Simulation summary

Calculations on a Cl atom (in Cl2H2MoO2; bonded to Mo; accepting 2 H bonds from O) of the adsorbed product of the step O-MoCl3(OH)* + H2O → O-MoCl2(OH)2* + HCl (earlier: MoCl5 binds at O-H and loses Cl as HCl, then H2O replaces the grafted group's Cl with OH, releasing HCl) on α-cristobalite SiO2(101) with 4.9 Q³ silanols/nm² (surface concentration Γ = 0.61 nm⁻²) with r²SCAN+rVV10 (remark: the product may have lower forms) yield a bond length d(Cl-Mo) of 2.43 Å, a d_min(H···A) for H-bonds accepted from O of 2.31 Å and a perpendicular height above the outermost heavy atom of the adsorbate-free substrate of 1.9 Å.
With optB88-vdW//rev-vdW-DF2, we obtain for the reaction AlH(iPr-amd)* → AlH* + iPr-amd* on Al-terminated θ-CuAl2(001) (iPr-amd: N,N'-diisopropylacetamidinate) (remark: this method puts whole depositions too far uphill) a ΔEr (each adsorbed species calculated separately) of 0.09 eV.
Calculations on an O atom (bonded to 3 Hf at 2.05 to 2.29 Å; 2.8 Å from the defect's centre; 1.7 Å into the amorphous HfO2 from the interface) at Ti on Hf's site (charge -3; spin moment 1 μB; at the interface) in a stack of a-HfO2/a-SiO2 stack with PBEsol ΔSCF on HSE06 geometries (remark: atoms' shifts narrowly missed their lab check; one small model of the interface; includes a wider rearrangement of the stack; atoms move off their sites) yield an initial-state component of the O 1s CLS vs. the same atom in the defect-free cell of -1.10 eV and a screening part of the defect-induced O 1s core-level shift (same atom, with vs. without the defect) of -0.77 eV.
Calculations on a single Ir adatom on suspended graphene containing a H-passivated divacancy, one H on each of its 4 edge atoms (as adsorbed) with r²SCAN+rVV10 yield a QTAIM charge of Ir of 0.56 e, a r_min(Ir–H) of 1.78 Å and a r_min(Ir–C) of 2.03 Å.
Calculations on Ag on Si's site in MoSi2 (I4/mmm) (rich limits set by the pure elements or spontaneous vacancies, ignoring other compounds) with RPBE on r²SCAN geometries (remark: not checked against measurements; may not be converged with the cell's size) yield a defect formation energy of dissolved Ag, Mo-rich chemical potentials, bulk Ag reference of 2.09 eV and a defect formation energy of dissolved Ag, Si-rich chemical potentials, bulk Ag reference of 2.78 eV.
Calculations on F atom loss from gas-phase CFI3⁻ to give CI3⁻ with ωB97M-V//ωB97X-D3(BJ) (remark: not checked against measurements) yield a dissociation energy D_0 of 3.79 eV.
With r²SCAN, we obtain for cleavage along a (111) plane doped with Al at Si sites in Si (Fd-3m, #227) (1 Al per 4 primitive in-plane unit cells (planar density 1.95 × 10¹⁴ cm⁻²), electrically neutral cell, fracture plane between layers initially 2.36 Å apart) (remark: on a k-mesh that may miss the band edges) a theoretical band gap at a rigid opening of 0.25 Å of 0.00 eV, a theoretical band gap at a rigid opening of 0.45 Å of 0.00 eV, a theoretical band gap at a rigid opening of 0.6 Å of 0.00 eV, a theoretical band gap at a rigid opening of 0.65 Å of 0.00 eV, a theoretical band gap at a rigid opening of 0.9 Å of 0.00 eV and a theoretical band gap at a rigid opening of 1.4 Å of 0.00 eV.
With r²SCAN+rVV10//rev-vdW-DF2, we obtain for scission of surface-bound CCHCHCCHC into surface-bound CHCCHCHC and a carbon adatom on Ru(10-11) (remark: the same calculation in rev-vdW-DF2 missed its lab check; the barrier may be too low, as DFT didn't follow the whole path) an Ea from the adsorbed reactant of 1.35 eV.
Calculations on Br atom loss from gas-phase CCl2BrI⁻ to give CCl2I⁻ with ωB97M-V//ωB97X-D3(BJ) (remark: not checked against measurements) yield a dissociation energy D_0 of 1.78 eV.
With r²SCAN+rVV10, we obtain for a C atom (bonded to 4 C) of gaseous neopentane (molecule in vacuo) a bond distance R(C–C) of 1.53 Å.
With optB88-vdW//rev-vdW-DF2, we obtain for the reaction CH3CHCH* → CH2CHCH* + H* on N/Ti-terminated TiN(100) (remark: the same calculation in rev-vdW-DF2 missed its lab check) an Ea from the adsorbed reactant of 1.40 eV.
Calculations on a free-standing (101)-oriented anatase TiO2 film (I41/amd, 4 cation layers thick) (2×1 slab, coverage of 1 H2O per 39 Å² on each face) with r²SCAN+rVV10 (remark: not checked against measurements) yield a mean cation q_Bader (cation layer 1 from the surface, two-face average) of 2.32 e and a mean cation q_Bader (cation layer 2 from the surface, two-face average) of 2.36 e.
Calculations on a single gas-phase pair of neutral Ca and Fe atoms (state: lowest found, ratio: interaction energy / unscreened nuclear repulsion energy) with scalar-relativistic r²SCAN (remark: not checked against measurements) yield a screening function at an interatomic distance of 0.5 Å of 0.0661, a screening function at an interatomic distance of 0.6 Å of 0.0425, a screening function at an interatomic distance of 0.7 Å of 0.0267, a screening function at an interatomic distance of 0.8 Å of 0.0173, a screening function at an interatomic distance of 0.9 Å of 0.0115 and a screening function at an interatomic distance of 1 Å of 0.00782.
With rev-vdW-DF2, we obtain for Al* + TiI4* → AlI* + TiI3* on Al-terminated Al3Ti(110) (remark: this method missed its lab check) a reaction barrier referenced to the separately adsorbed reactants of 0.29 eV.
With r²SCAN+rVV10, we obtain for a capacitor stack at 0 V (film: wurtzite Al0.67Sc0.33N (0001), both electrodes: Zr-terminated ZrB2 (0001)) (8 cation planes thick, ordered alloy with zigzag chains of the rarer cation, AlB2-type ZrB2 strained to fit the film, abrupt single-domain model, at the interface that the polarization points toward) (remark: not checked against measurements) a N(film)–Zr(electrode) contacts per unit interface area of 3.6 per nm², a min. contact length (film N to electrode Zr) of 2.89 Å, a mean contact distance between the film's nitrogen and the electrode's zirconium atoms of 2.89 Å, an Al(film)–Zr(electrode) contacts per unit interface area of 21.7 per nm², a min. contact length (film Al to electrode Zr) of 2.99 Å and a mean contact distance between the film's aluminum and the electrode's zirconium atoms of 3.00 Å.
Calculations on a single gas-phase pair of neutral Cr and Pt atoms (lowest state found, referenced to the free atoms) with scalar-relativistic PBE0 (remark: not checked against measurements) yield an interatomic potential at 0.3 Å of 10335.5 eV, an interatomic potential at 0.35 Å of 6877.8 eV, an interatomic potential at 0.4 Å of 4677.0 eV, an interatomic potential at 0.45 Å of 3276.2 eV, an interatomic potential at 0.5 Å of 2361.3 eV and an interatomic potential at 0.6 Å of 1292.1 eV.